Calculated properties

| compound | space group | system | theory | remark | result |
|---|---|---|---|---|---|
| Cl2 adsorbed on bare hexagonal La2O3(0001) | - | intact molecule, surface coverage 0.83 nm^-2 | r²SCAN+rVV10 | not checked against measurements; partly dissociated, with a bond stretched by over 18% | E_ad (negative values indicate attraction to the surface) -1.23 eV |
| monoclinic HfO2(-111) after fluorination to a coverage of 18.3 F/nm² | - | one impact of a neutral 50 eV Kr atom, impinging along the normal, aimed 0.1 Å from the highest Hf, with the line 0.54 Å from an F atom 1.8 Å over the top and 0.10 Å from an Hf atom in the top level, surface at 0 K, depths below the host's highest atom (above it negative) | r²SCAN molecular dynamics | one trajectory, not a mean | kinetic energy of the impinging particle at a simulation time of 43.8 fs 5.79 eV; kinetic energy of the impinging particle at a simulation time of 55 fs 2.33 eV; kinetic energy of the impinging particle at a simulation time of 102.1 fs 3.48 eV; kinetic energy of the impinging particle at a simulation time of 125.1 fs 3.94 eV; kinetic energy of the impinging particle at a simulation time of 144.7 fs 4.17 eV; kinetic energy of the impinging particle at a simulation time of 186 fs 4.24 eV |
| Al on In's site with added F near the interface of amorphous HfO2 on amorphous In2O3 | - | 3.0 Å into the amorphous In2O3 from interface 1 | DFT-r2SCAN | one site in one model; includes a wider rearrangement of the stack; not checked against measurements | ΔE of the passivation reaction with F2 molecules as reference, E_F = midgap of a-In2O3 (ΔE < 0 exothermic) -2.64 eV; reaction energy for passivating the defect with HF and liberating 1/2 H2, Fermi level at the middle of the amorphous In2O3 band gap (exothermic negative) 0.18 eV |
| the reactant complex of the gas-phase ligand exchange GeCl(CH3)3 + Al(CH3)3 → Ge(CH3)4 + Al(CH3)2Cl | - | singlet | ωB97X-D3(BJ) | - | relative entropy at 298 K and 1 bar (vs. separated reactants) -158.4 J/(mol K); net Hirshfeld charge on the first reactant moiety 0.27 e |
| GaAs | - | magnesium replacing gallium paired with an interstitial hydrogen atom (Mg(Ga)–H(i)), charge -1, spin 1/2, about Cs symmetry, nucleus: Ga with 4 As at 2.41 to 2.47 Å, 4.86 Å from the atom with the most spin | r²SCAN on HSE06 geometries | this charge is never the stable one; not fully relaxed | Voronoi spin population of the atom 0.029 electrons |
| Ge(100)-(2×1) with one OH and one H coadsorbed on each dimer in a non-alternating arrangement along the row | - | C atom (in C4H10AlO; bonded to H, O and 2 C) of the adsorbed product of the step O-H* + AlMe2(OiPr) → O-AlMe(OiPr)* + CH4, adsorbate coverage of 0.78 per nm² | HSE06 ΔSCF on r²SCAN+rVV10 geometries | its lab check passed, but had no case like this; the product may have lower forms | binding energy E_b of the carbon 1s level with respect to the vacuum level of the surface without adsorbates (calibrated to one measured line) 290.66 eV |
| thermal ALD of ZrAl3 on Al-terminated D023-ZrAl3(110) from Zr(N(CH3)2)3Cp, then Al(N(CH3)2)3, then H2 | - | doses: 10 Pa for 2 s then 100 Pa for 10 s then 100 Pa for 10 s, with 5 s purges | a mean-field microkinetic model on rev-vdW-DF2 (worse than guessing on published processes) | this model missed its lab check; the model has no sink for the precursor's carbon, so any that stays limits growth; saturation is unsure, as dense layers rebuild the surface; no growth of ZrAl3, with solid AlN favoured; that may be false, as this functional puts deposition too far uphill | net Al atom uptake per ALD cycle at 200 °C 0.00 atoms/nm²; net Zr atom uptake per ALD cycle at 200 °C 0.00 atoms/nm² |
| SiCl3F adsorbate on the Si termination of HfSi(210) (axis convention b < c < a) | - | - | optB88-vdW//rev-vdW-DF2 | the same calculation in rev-vdW-DF2 missed its lab check on binding energies | adsorption free energy in the harmonic approximation at 200 °C and 10 Pa 0.54 eV; adsorption free energy in the harmonic approximation at 300 °C and 10 Pa 0.78 eV; adsorption free energy in the harmonic approximation at 400 °C and 10 Pa 1.02 eV |
| amorphous HfO2 on single-layer WSe2 | - | added F atom (bonded to 1 Hf at 1.94 Å; 0.5 Å into the amorphous HfO2 from the interface) at an O vacancy with added F (charge +1; 0.5 Å into the amorphous HfO2 from the interface) in a stack | HSE06 ΔSCF on HSE06+D3(BJ) geometries | atoms' shifts narrowly missed their lab check; one small model of the interface; includes a wider rearrangement of the stack; atoms move off their sites | F 1s BE with respect to the VBM of monolayer WSe2 (calibrated to one measured peak) 683.30 eV |
| Co | P63/mmc | in uniaxial strain normal to (11-20), lateral lattice held | RPBE | not checked against measurements; the functionals may not fail in the same way; in PBEsol an instability sets in before the peak | ideal strength with lateral strains fixed at zero (first peak in true stress) 27.4 GPa; engineering strain corresponding to the ideal tensile strength 63 % |
| initially bare diamond(100), with symmetric dimers (2×1), after adsorbing 7.9 Cl per nm² | - | removal of one surface atom as CCl(g), 1.01 nm² cell | HSE06//r²SCAN+rVV10 | not checked against measurements; an upper bound; r2SCAN+rVV10's magnetism here may be an artefact | energy of removal at the most favourable site found, using surface ligands where any are needed 8.15 eV |
| 3C-SiC | F-43m, No. 216 | platinum replacing silicon (PtSi), 3C polytype, charge -1, spin 3/2, about Td symmetry, nucleus: Si with 4 C at 1.85 to 1.90 Å, 3.1 Å from the atom with the most spin, mean of 12 alike | r²SCAN on HSE06 geometries | - | Voronoi spin population of the atom 0.029 electrons |
| (CH3)3CN-precovered Mo(110) (2.9 (CH3)3CN per nm²) with adsorbed CH2 | - | slab area 1.75 × 10⁻¹⁴ cm² per cell | r²SCAN+rVV10//rev-vdW-DF2 | the same calculation in rev-vdW-DF2 missed its lab check on clean surfaces | formation energy referenced to gas-phase CH4 and H2 0.36 eV |
| reaction Ti(N(CH3)2)3(Cp)* → Ti(CH3NCH2)(N(CH3)2)2(Cp)* + H* on Si-terminated C54-TiSi2(111) precovered with 2.8 (Cp) per nm² | - | slab area 1.82 × 10⁻¹⁴ cm² per cell | harmonic transition-state theory on optB88-vdW//rev-vdW-DF2 | the same calculation in rev-vdW-DF2 missed its lab check on clean surfaces' barriers; may be too fast, as any rise to the separated fragments isn't counted | log10 k_f(200 °C) in s⁻¹ 2.5; log10 k_f(300 °C) in s⁻¹ 4.1; log10 k_f(400 °C) in s⁻¹ 5.2; log10 of the unblocked reaction probability per gas-surface encounter at 300 °C (no blocking by the layer) -6.1 |
| Cl_O-doped Zn2SnO4 (P4122) at 3.12% site fraction, 1.5×10²¹ Cl/cm³ | - | neutral dopants in a periodic supercell, site with 3 Zn and 1 Sn neighbours, lattice fixed at the undoped host's r2SCAN values, site symmetry 1, without spin-orbit coupling | DFT-r2SCAN | not checked against measurements | ΔE_VBM (doped minus undoped, host cores aligned) -0.057 eV; unfolded weight at the valence band edge E_v 94 %; Cl character of the VBM 0.6 %; change in CBM energy due to doping, with the host atom cores as reference -0.014 eV; Bloch character retained by the conduction band edge 98 %; Cl character of the CBM 1.6 % |
| (0001)-oriented wurtzite-type Al0.67Sc0.33N between Ru(0001) electrodes at zero bias | - | 8 cation planes thick, ordered alloy with zigzag chains of the rarer cation, hcp Ru strained to fit the film, abrupt single-domain model, with 1 N added for each outermost cation at its top interface, polarized toward the top interface | PBEsol with a finer k-mesh on r²SCAN+rVV10 geometries | not checked against measurements; includes any change in the interface's reconstruction | energy relative to the stoichiometric interface (N2 reference at 0 K, uncorrected) -1.00 eV per N added |
| amorphous In-Zn-O with In:Zn = 2:1 | - | O atom (neighbours Zn at 1.88 Å (which has 4 O), Zn at 2.01 Å (5 O), In at 2.12 Å (6 O); 2.95 Å from the defect) at an O vacancy (charge +2; the missing O was bonded to 2 In and 1 Zn; nearest metals In at 2.1 Å, Zn at 2.4 Å, In at 3.0 Å, Zn at 3.0 Å and In at 3.2 Å) | DFT-r2SCAN | not checked against measurements; a learned potential made the glass; includes a lasting rearrangement of the glass; without the cell's charged background, about 0.2 eV higher per unit of positive charge; with the core hole its sign may differ | O 1s binding energy shift in the initial-state approximation, relative to the O mean in the pristine film -0.87 eV; defect-induced initial-state shift in the O 1s binding energy of the same atom -0.74 eV |
| amorphous Ga-Zn-O with Ga:Zn = 5:1 | - | Ga atom (bonded to 5 O; 3.78 Å from the defect) at an O vacancy (charge 0; the missing O was bonded to 3 Ga; nearest metals Ga at 1.4 Å, Ga at 1.6 Å, Ga at 2.6 Å, Ga at 3.3 Å and Ga at 3.3 Å) | LAK on r²SCAN geometries | such values missed their lab check; a learned potential made the glass; includes a lasting rearrangement of the glass | ⁷¹Ga C_Q -8.8 MHz |
| adsorption of BCl3 on fluorinated wurtzite ZnO(0001) carrying 5.6 bridging F per square nanometre | - | intact molecule, surface coverage 0.92 nm^-2 | HSE06-D3//r²SCAN+rVV10 | not checked against measurements; the slab has an unscreened polarization field; a bond of the surface opens | E_ad (negative values indicate attraction to the surface) -2.38 eV |
| SiH2I2 adsorbate on a bare β-Si3N4(0001) slab | - | intact molecule, surface coverage 0.67 nm^-2 | r²SCAN+rVV10 | the surface is metastable, as it has a lower form; at best metastable, as a reacted form is lower in r2SCAN+rVV10 | energy cost of deforming the surface to its adsorbed geometry 0.28 eV; E(adsorbate in adsorbed geometry) − E(relaxed free adsorbate) 0.07 eV; interaction energy (E_int) of the distorted fragments, adsorbate and surface -1.82 eV; non-local van der Waals contribution to the adsorption energy -0.46 eV; adsorption-induced change in zero-point energy 0.02 eV; highest harmonic wavenumber of the adsorbate 2277 1/cm |
| amorphous Ga-Zn-O with Ga:Zn = 2:1 | - | O atom (bonded to 3 Ga; 2.67 Å from the defect) at interstitial H (charge -1; as a hydroxyl; nearest metals Ga at 2.2 Å, Ga at 2.2 Å, Zn at 2.4 Å, Ga at 2.9 Å and Ga at 3.1 Å) | LAK on r²SCAN geometries | such values missed their lab check; a learned potential made the glass; metals trap two of the electrons | C_Q (e²qQ/h) of ¹⁷O 5.33 MHz |
| Al2O3 layer on the (0001) surface of GaN | - | Al atom (bonded to 4 O at 1.76 to 1.80 Å; 2.5 Å from the defect's centre; 1.6 Å into the amorphous Al2O3 from the interface at the N face (000-1) of GaN) at an N vacancy (charge +1; 0.9 Å into the GaN from the interface at the N face (000-1) of GaN) in a stack | r²SCAN ΔSCF on HSE06 geometries | atoms' shifts narrowly missed their lab check; one small model of the interface; the glass has partly ordered; the frozen core made Al's shifts 12% off in test molecules | Al 2p BE shift (reference: mean peak position inside the amorphous Al2O3, defect absent) 0.89 eV |
| ruthenium (10-10) surface, bare before adsorption, with 1.1 × 10¹⁴ Cl atoms/cm² adsorbed | - | removal of one surface atom as Ru(g), periodic surface cell, 0.92 nm² in area | RPBE//r²SCAN+rVV10 | not checked against measurements; an upper bound; its electronic state is in doubt; r2SCAN+rVV10's magnetism here may be an artefact | energy of removal at the most favourable site found, using surface ligands where any are needed 7.09 eV |
| hydroxylated β-Ga2O3(010) bearing 5.8 terminal and 5.8 bridging OH groups per nm² | - | reaction O-H* + SiH2Cl2 → O-SiH2Cl* + HCl (first ligand exchange), simulation box cross-sectional area: 1.37 nm2 | HSE06-D3(BJ)//r²SCAN+rVV10 | r2SCAN+rVV10 missed its lab check on barriers; a higher saddle may lie on the way; a lower path may exist; other bonds change too | E_act, referenced to an intermediate 1.17 eV; ΔE_TS (vs. separated reactants) -0.23 eV; reverse activation barrier from an intermediate 1.47 eV; overall ΔE‡ including the desorption step (greatest rise from any state to any that follows it) 1.45 eV |